{"formula": "Ti-Pd-Al compound TiPd6Al", "sg": "P4/mmm", "xc": "DFT (r2SCAN)", "3d-projected electron count per Ti site in the occupied bands": 2.7, "EF-referenced center of mass of the occupied Ti 3d partial DOS [eV]": -2.50, "4d-projected electron count per Pd site in the occupied bands": 9.3, "EF-referenced center of mass of the occupied Pd 4d partial DOS [eV]": -3.01, "3p-projected electron count per Al site in the occupied bands": 1.9, "EF-referenced center of mass of the occupied Al 3p partial DOS [eV]": -4.00}
{"formula": "Sc-Rh-Ga-Sn compound Sc2Rh4GaSn", "sg": "R-3m", "xc": "DFT (r2SCAN)", "3d-projected electron count per Sc site in the occupied bands": 1.8, "EF-referenced center of mass of the occupied Sc 3d partial DOS [eV]": -3.07, "4d-projected electron count per Rh site in the occupied bands": 8.4, "EF-referenced center of mass of the occupied Rh 4d partial DOS [eV]": -3.08, "4s-projected electron count per Ga site in the occupied bands": 1.2, "EF-referenced center of mass of the occupied Ga 4s partial DOS [eV]": -7.59}